Computed values

Crystal & Symmetry & System & Functional & Result \\
\hline
IrMoO5 & #38 & P = 8 GPa & PBEsol & DOS within ~0.2 eV of EF 0.247 states/eV per atom \\
Fe2CoGe & #216 & - & PBEsol & DOS within ~0.2 eV of EF 0.522 states/eV per atom; mean magnitude of the group velocity on the Fermi surface 3.573 10⁵ m/s; spin polarization near the Fermi level 19.00 %; maximum local spin moment 2.672 Bohr magnetons \\
Ti4CrN4 & #87 & (001) plane strained biaxially by +3.6% & LDA & DOS within ~0.2 eV of EF 0.539 states/eV per atom; spin polarization near the Fermi level -13.16 %; maximum local spin moment 2.073 Bohr magnetons \\
RhAl2Cu2 & #83 & (001) plane strained biaxially by -1% & PBEsol & DOS within ~0.2 eV of EF 0.417 states/eV per atom \\
WCu4 & #87 & - & PBEsol & DOS within ~0.2 eV of EF 0.718 states/eV per atom; Voigt–Reuss–Hill shear modulus 38.29 GPa; Young's modulus E in the Hill approximation 108.0 GPa; stiffness matrix element C11 263.2 GPa; stiffness matrix element C12 170.6 GPa; stiffness matrix element C13 167.3 GPa \\
SnSeTe & - & isolated sheet & LDA & DOS within ~0.2 eV of EF 0.334 states/eV per atom \\
MgFeIrSn & F-43m & - & optB88-vdW & DOS within ~0.2 eV of EF 1.606 states/eV per atom; mean magnitude of the group velocity on the Fermi surface 2.058 10⁵ m/s; spin polarization near the Fermi level -66.82 %; maximum local spin moment 2.263 Bohr magnetons \\
MgLi5 & #189 & - & r2SCAN & DOS within ~0.2 eV of EF 0.415 states/eV per atom \\